MnSr3N3 in Cmcm, No. 63 was studied in PBEsol+DMFT, where its largest lasting moment of a d shell in the paramagnet equals 2.047 μB and its largest instantaneous moment of a d shell equals 2.490 μB.
Within PBEsol+DMFT, cadmium at the chromium position (Cd_Cr) in TaCr3Cu2S8 in R-3m, No. 166 (1 out of 6) (remark: not the ground state) is found to have a largest lasting moment of a d shell in the paramagnet of 3.107 μB and a largest instantaneous moment of a d shell of 3.338 μB.
Within PBEsol+DMFT, Ni2MnGa in I4/mmm is found to have a largest lasting moment of a d shell in the paramagnet of 3.347 μB and a largest instantaneous moment of a d shell of 3.537 μB.
Within PBEsol+DMFT, RhScSr3O6 in R-3c, No. 167 is found to have a largest lasting moment of a d shell in the paramagnet of 0.032 μB and a largest instantaneous moment of a d shell of 1.054 μB.
Within PBEsol+DMFT, sodium nickel dioxide in Pmmn, No. 59 is found to have a largest lasting moment of a d shell in the paramagnet of 0.985 μB and a largest instantaneous moment of a d shell of 1.326 μB.
Within PBEsol+DMFT, lead at the gallium position (Pb_Ga) (next to 6 Ga and 6 V) in Ga2MnV3C2 in P3m1, No. 156 (dopant: Pb, 25%) is found to have a largest lasting moment of a d shell in the paramagnet of 1.050 μB and a largest instantaneous moment of a d shell of 2.168 μB.
ordered NbAs0.375P0.625 in Pmm2, No. 25 was studied in PBEsol+DMFT, where its largest lasting moment of a d shell in the paramagnet equals 0.054 μB and its largest instantaneous moment of a d shell equals 1.728 μB.
MnFeS2 in P-4m2 was studied in PBEsol+DMFT, where its largest lasting moment of a d shell in the paramagnet equals 2.680 μB and its largest instantaneous moment of a d shell equals 3.156 μB.
Within PBEsol+DMFT, a neutral silicon antisite on the manganese site (Si_Mn) in MnSr2Si2O7 melilite (cell size N_atoms = 48) is found to have a largest lasting moment of a d shell in the paramagnet of 4.846 μB and a largest instantaneous moment of a d shell of 4.862 μB.
Ruthenium at the gallium position (Ru_Ga) in gallium monosulfide in R-3m, No. 166 (1 out of 14) was studied in PBEsol+DMFT, where its largest lasting moment of a d shell in the paramagnet equals 0.753 μB and its largest instantaneous moment of a d shell equals 1.515 μB.
CuNiRu2 in P4/mmm, No. 123 was studied in PBEsol+DMFT, where its largest lasting moment of a d shell in the paramagnet equals 0.261 μB and its largest instantaneous moment of a d shell equals 1.591 μB.
Within PBEsol+DMFT, Pt2VMoSe8 in P2, No. 3 is found to have a largest lasting moment of a d shell in the paramagnet of 0.972 μB, a largest instantaneous moment of a d shell of 2.039 μB and a mass enhancement of the quasiparticles of 1.923.